Computed values

* gaseous GeCl2(NMe2), name: dichloro(dimethylamido)germanium: ωB97M-V//ωB97X-D3(BJ) N 2p character of the added electron's orbital in the geometry-optimised anion 62 %, H 1s character of the added electron's orbital in the geometry-optimised anion 15 %, Ge 4p character of the added electron's orbital in the geometry-optimised anion 9 %, Cl 3p character of the added electron's orbital in the geometry-optimised anion 7 %, rms radius of the anion orbital holding the extra electron after geometry relaxation 1.8 Å
* gaseous NC4H8, name: the neutral radical of the pyrrolidino ligand: ωB97M-V//ωB97X-D3(BJ) N 2p character of the added electron's orbital in the geometry-optimised anion 74 %, H 1s character of the added electron's orbital in the geometry-optimised anion 15 %, C 2p character of the added electron's orbital in the geometry-optimised anion 4 %, rms radius of the anion orbital holding the extra electron after geometry relaxation 1.7 Å
* gaseous CF3NO, name: trifluoronitrosomethane: ωB97M-V//ωB97X-D3(BJ) N 2p character of the added electron's orbital in the geometry-optimised anion 45 %, O 2p character of the added electron's orbital in the geometry-optimised anion 44 %, F 2p character of the added electron's orbital in the geometry-optimised anion 5 %, rms radius of the anion orbital holding the extra electron after geometry relaxation 1.3 Å
* gaseous Co(CO)3(NO), name: tricarbonyl(nitrosyl)cobalt: ωB97M-V//ωB97X-D3(BJ) (remark: spin-contaminated) N 2p character of the added electron's orbital in the geometry-optimised anion 50 %, O 2p character of the added electron's orbital in the geometry-optimised anion 41 %, C 2p character of the added electron's orbital in the geometry-optimised anion 4 %, rms radius of the anion orbital holding the extra electron after geometry relaxation 1.5 Å
* gaseous iPr-fmd, name: the neutral radical of the N,N'-diisopropylformamidinato ligand: ωB97M-V//ωB97X-D3(BJ) N 2p character of the added electron's orbital in the geometry-optimised anion 88 %, C 2p character of the added electron's orbital in the geometry-optimised anion 6 %, rms radius of the anion orbital holding the extra electron after geometry relaxation 1.8 Å
* gaseous NCl, name: nitrogen monochloride: ωB97M-V//ωB97X-D3(BJ) (remark: the ion is at best metastable) N 2p character of the added electron's orbital in the geometry-optimised anion 85 %, Cl 3p character of the added electron's orbital in the geometry-optimised anion 12 %, rms radius of the anion orbital holding the extra electron after geometry relaxation 1.4 Å
* gaseous Rh(CO)2(NO), name: dicarbonyl(nitrosyl)rhodium: ωB97M-V//ωB97X-D3(BJ) N 2p character of the added electron's orbital in the geometry-optimised anion 46 %, O 2p character of the added electron's orbital in the geometry-optimised anion 35 %, C 2p character of the added electron's orbital in the geometry-optimised anion 12 %, rms radius of the anion orbital holding the extra electron after geometry relaxation 2.0 Å